First-principles data

Task: estimate the r2SCAN+rVV10 result for a (1 1 0)-oriented surface of NaTl3Se4 (space group P4/mcc, tetragonal) (remark: may be polar).
Answer: γ_surf 0.60 J m-2

Q: What does r2SCAN give for a (01-12)-oriented surface of Ba6Ni5O15 (space group R32, rhombohedral)?
A: The γ_surf is 1.01 J m-2.

Task: estimate the r2SCAN result for a (1 1 2)-oriented surface of CuCdVO4 (space group Cmcm, orthorhombic).
Answer: γ_surf 0.71 J m-2

Q: What does r2SCAN give for the (20-23) surface of Ta2V3Ge (space group P63/mmc)?
A: The γ_surf is 2.72 J m-2.

Q: What does r2SCAN give for a (1 1 3)-oriented surface of Sr(N3)2 (space group Fddd, orthorhombic)?
A: The γ_surf is 0.31 J m-2.

Task: estimate the r2SCAN result for a (1 2 1)-oriented surface of Fe5Pt6Ga (space group Immm, orthorhombic).
Answer: γ_surf 1.94 J m-2

Task: estimate the PBEsol result for a (1 3 0)-oriented surface of NdMg5Ni (space group Cmcm, orthorhombic) (NM calculation).
Answer: γ_surf 0.87 J m-2

Q: What does r2SCAN give for a (0 0 1)-oriented surface of Cs2AgNbS4 (space group Fddd, orthorhombic)?
A: The γ_surf is 0.12 J m-2.

Q: What does r2SCAN give for the (112) surface of Ir3Si (space group I4/mcm)?
A: The γ_surf is 2.72 J m-2.

Q: What does r2SCAN give for a (1 1 1)-oriented surface of BaB6 (space group Pm-3m, cubic)?
A: The γ_surf is 1.95 J m-2.

Q: What does r2SCAN+rVV10 give for a (2 1 1)-oriented surface of BaWO3 (space group Pm-3m, cubic)?
A: The γ_surf is 1.60 J m-2.

Q: What does r2SCAN give for a (0 0 1)-oriented surface of Lu17Al6WO36 (space group P1, triclinic) (remark: may be polar)?
A: The γ_surf is 1.38 J m-2.